Computed values

compound & symmetry & system & functional & remark & result \\
\hline
Sc$_{2}$SbAsO$_{6}$ & R3m & (10$\bar{1}$0) plane strained biaxially by -0.8% & r²SCAN & - & volume per atom 14.5 Å³/atom \\
Pb$_{3}$W$_{2}$N$_{6}$ & I4/mmm & - & PBEsol & - & density 10.72 g/cm^3; mean distance to the closest neighbouring atom 2.138 angstrom; lattice parameter a 3.932 angstrom; c-axis length 21.50 angstrom; average Pb-site bond length (first coordination sphere) 2.701 angstrom \\
Sc$_{2}$FeRu & P4/mmm & - & RPA@PBEsol & doubtful: it includes the strain energy of another functional's geometry & ScFe–ScRu mixing energy (Pm$\bar{3}$m endmembers as reference) -17.52 meV atom⁻¹ \\
ordered ZnS$_{0.75}$Te$_{0.25}$ & R3m & uniaxial strain ∥ [0001]: -4.5% & HSE06 & - & volume per atom 21.6 Å³/atom \\
In3Se2SF3 & R32 & - & r2SCAN+SOC & - & volume per atom 18.5 Å³/atom \\
NbMo3 & Immm & at 8 GPa & PBEsol & - & calculated E$_{g}$ 0.00 eV \\
MoIr2Cu & I4/mmm & - & PBEsol & - & ΔE$_{f}$ -0.12 eV per atom \\
CaAg2Te2 & P-3m1 & on the lattice of SrAg2Te2 & PBEsol & - & calculated E$_{g}$ 0.79 eV \\
NiZnGa & Imma & - & PET-OMat-S (machine-learned potential) & - & bulk elastic modulus 104 GPa \\
BeCdZnTe2Se & C2 & - & PBEsol & doubtful & static ε$_{r}$ 10.9 \\
Al$_{4}$SiGe$_{3}$P$_{4}$ & Cm & (001) plane strained biaxially by +1% & r²SCAN & - & energy relative to the unstrained structure 2.430 meV atom⁻¹; average in-plane normal stress (+ tensile, − compressive) 1.813 GPa \\
Sc$_{2}$InY$_{2}$N$_{5}$ & I4mm & - & HSEsol & - & electron effective mass m* 0.27 m_0 \\
Hf$_{2}$ZrNi$_{4}$Sb$_{4}$ & I$\bar{4}$2m & - & PBEsol & - & ΔE$_{f}$ -0.65 eV per atom \\
YScAl$_{2}$N$_{4}$ & P2/m & - & GW (G0W0@r2SCAN) & - & calculated E$_{g}$ 1.57 eV \\
CuSn & P21/m & - & r²SCAN & without LO-TO splitting & highest-frequency Γ mode without LO–TO splitting 195 cm⁻¹ \\
Zr$_{2}$SiN & R$\bar{3}$m & same cell size and shape as Zr$_{2}$AlN & LDA & - & calculated E$_{g}$ 0.00 eV \\
TiTaCuC & R3m & same cell size and shape as TiTaAuC & HSE06 & - & calculated E$_{g}$ 0.00 eV \\
Cs$_{2}$TeO$_{3}$ & P321 & - & r2SCAN+D3(BJ) & - & volume per atom 26.0 Å³/atom \\
PdAuIn$_{2}$ & Fm$\bar{3}$m & - & BEEF-vdW & - & wavenumber of the lowest-lying optical phonon at the Brillouin zone centre (negative if imaginary) 67.66 cm⁻¹ \\
InGa$_{2}$Al$_{3}$P$_{6}$ & P3m1 & - & PET-OMAD-S (machine-learned potential) & - & wavenumber of the lowest-lying optical phonon at the Brillouin zone centre (negative if imaginary) 39.92 cm⁻¹ \\
In$_{2}$Ga$_{3}$As$_{2}$Sb$_{3}$ & Imm2 & - & PBEsol & - & Voigt–Reuss–Hill shear modulus 27.53 GPa; polycrystalline Young's modulus (Hill) 70.30 GPa; Poisson's ratio (Voigt–Reuss–Hill average) 0.277; Vickers hardness predicted by an empirical model 4.157 GPa; isotropic aggregate V$_{P}$ 4.000 km/s; S-wave velocity of the polycrystalline material 2.221 km/s \\
ordered ZnS$_{0.8}$Se$_{0.2}$ & R3m & - & PBEsol & - & C$_{13}$ 44.72 GPa; C$_{33}$ 138.3 GPa; C$_{44}$ 28.88 GPa; Poisson's ratio (Voigt–Reuss–Hill average) 0.308; isotropic aggregate V$_{P}$ 5.181 km/s; S-wave velocity of the polycrystalline material 2.731 km/s \\
Sc$_{3}$PtO & Pm$\bar{3}$m & - & vdW-DF3-opt2 & - & electronic density of states near the Fermi level (within about 0.2 eV) 1.162 states/eV per atom; Voigt–Reuss–Hill shear modulus 50.52 GPa; polycrystalline Young's modulus (Hill) 135.0 GPa; C$_{11}$ 210.3 GPa; C$_{12}$ 100.4 GPa; C$_{44}$ 47.75 GPa \\
Hf2TaCu & P4/mmm & - & optB88-vdW & - & electronic density of states near the Fermi level (within about 0.2 eV) 1.040 states/eV per atom; average band velocity magnitude at E$_{F}$ 3.169 10⁵ m/s \\